FeB$_{2}$ (No. 63)
functional: r2SCAN
formation energy: -0.08 eV per atom